First-principles data

TlTaS3 (Pnma), (010) surface, 3.5 Å film
functional: LAK
EA: 5.04 eV

WSSe (P-3m1), 2D sheet, 5 layers
functional: optB88-vdW
remark: doubtful
EA: 4.39 eV

RbKBrI (P4/mmm), (110)-oriented surface, 7.1 Å film
functional: DFT-PBE
EA: 1.74 eV

SnSeS (P1), 2D sheet, 2 layers
functional: HSE06@PBE
remark: doubtful
EA: 5.12 eV

InGa2P3 (P3m1), (11-20) surface, 3.9 Å film
functional: PBEsol+D3
EA: 3.77 eV

InGaSe2 (R3m), 2D sheet, 1 layer
functional: TPSS
remark: doubtful
EA: 4.33 eV

hexagonal gallium telluride (P6_3/mmc), 2D sheet, 4 layers
functional: optB86b-vdW
EA: 4.43 eV

hawleyite (cadmium sulfide), (110)-oriented surface, 14.4 Å film
functional: DFT (r2SCAN)
EA: 4.38 eV
measured: CdS (P63mc): electron affinity 4.5 eV (approximate value)

LiInAsCl (R3m), (11-20)-oriented surface, 6.3 Å film
functional: PBE+D4
EA: 3.93 eV

Ba4In2S5Te2 (P4/mbm), (100)-oriented surface, 4.2 Å film
functional: PBE0@PBE
EA: 2.29 eV

gallium selenide, 2D sheet
functional: DFT (r2SCAN)
EA: 3.58 eV

CdZnO2 (R3m), (11-20)-oriented surface, 5.1 Å film
functional: DFT-PBEsol
EA: 4.53 eV